DFT results

compound, space group, system, method, remark, result
YBS₃, "C2/m, No. 12", +1.5% biaxial strain in the (001) plane, PET-OMAD-S (machine-learned potential), -, elastic strain energy 3.374 meV/atom; mean in-plane normal stress in the tension-positive convention 1.895 GPa
Rh3Ag2Sb, P-3m1, -2.4% biaxial strain in the (0001) plane, r2SCAN+SOC, -, electronic density of states near the Fermi level (within about 0.2 eV) 0.746 states/eV per atom; elastic strain energy 19.85 meV/atom; mean in-plane normal stress in the tension-positive convention -8.606 GPa
Hf₂PbN, "P6₃/mmc, No. 194", -, SevenNet-0 (machine-learned potential), -, "elastic tensor component C44 31.50 GPa; VRH Poisson's ratio 0.371; speed of sound (longitudinal, polycrystalline) 3.814 km s⁻¹; speed of sound (shear waves, polycrystal) 1.726 km s⁻¹; Debye temperature Θ_D from the average sound velocity 223.2 K"
AgCuAl₂Se₄, "I4̄2m, No. 121", -, hybrid DFT (HSE06), -, calculated E_gap 1.78 eV
ScZn₃GaO₆, "R3m, No. 160", -, PET-MAD-S 1.6+D3(BJ) (machine-learned potential), -, mean atomic volume 11.4 Å^3/atom
SrZrSi₂O₇, "C2, No. 5", -, DFT (PBEsol), without LO-TO splitting, highest-frequency Γ mode without LO–TO splitting 954 cm⁻¹
Ga₂Al₂S₂Te₃Se, "P1, No. 1", -, DFT (r2SCAN), -, mean Te–neighbor distance (3 nearest neighbors) 2.652 Å
Y₂TaNbO₈, "P2, No. 3", -, hybrid DFT (HSE06), -, density 6.576 g cm⁻³; average nearest-neighbor distance 1.965 Å; unit cell dimension a 5.105 Å; unit cell dimension b 5.451 Å; length of lattice vector c 5.292 Å; angle β between the conventional lattice vectors a and c 96.33 deg
AgMnInTe₃, "P1, No. 1", -, DFT (PBEsol), doubtful, conduction-band effective mass 0.15 mₑ
Hf₄ZrS₉Te, "P3m1, No. 156", -, DFT (r2SCAN), doubtful: it includes the strain energy of another functional's geometry, E_f -1.74 eV atom⁻¹
Sc₃Ag₂Zn, "P4/mmm, No. 123", -, hybrid DFT (HSE06), -, K_0 82 GPa
SrAu2Sn2, I4/mmm, -, rev-vdW-DF2, -, mean atomic volume 26.3 Å^3/atom
K₂CdSnS₄, "I4̄, No. 82", at 0.5 GPa, DFT (r2SCAN), -, volume strain ε_V -2.224 %
SnSi₂, "Imma, No. 74", at 2 GPa, mBEEF, -, electronic density of states near the Fermi level (within about 0.2 eV) 0.073 states/eV per atom
SnBiF₅, "C2/c, No. 15", -, DFT (PBEsol), -, unit cell dimension a 9.640 Å; unit cell dimension b 7.488 Å; length of lattice vector c 8.728 Å; density 4.853 g cm⁻³; average nearest-neighbor distance 2.201 Å; angle β between the conventional lattice vectors a and c 113.3 deg
W₃MoN₄, "P6̄m2, No. 187", -, SOGGA11, -, electronic density of states near the Fermi level (within about 0.2 eV) 0.487 states/eV per atom